Computed values

Q: What does LAK give for interstitial H in a stack of monoclinic HfO2(010) sandwiched between TiN(001) electrodes (4.2 Å from the electrode's outer plane at interface 1, in the monoclinic HfO2, 9.4×10¹³ per cm²) (remark: one site in one model; includes another atom's leaving its site)?
A: The number of electrons transferred from the defect to the electrode (Bader) is -0.43 and the Bader charge on H is -0.60 e.